First-principles data

PBEsol predicts that diffusion of the interstitial C along the coincidence interface of tetragonal MoSi2(110) with N-terminated TiN(111) (matched at 4:9 surface cells, rotated by 0.1°, TiN strained by 0.9% and 0.6%) (remark: the same calculation in r2SCAN missed its lab check; an idealized interface; some host atoms leave their sites in the lowest form) has a point-defect segregation energy from bulk MoSi2 (negative if exothermic) of -3.15 eV.
RPBE gives diffusion of the pair of substitutional Cu and a vacancy on Si sites along the (114)[1-10] symmetric tilt grain boundary in C11b MoSi2 (remark: not checked against measurements) a point-defect segregation energy from bulk MoSi2 (negative if exothermic) of -3.37 eV.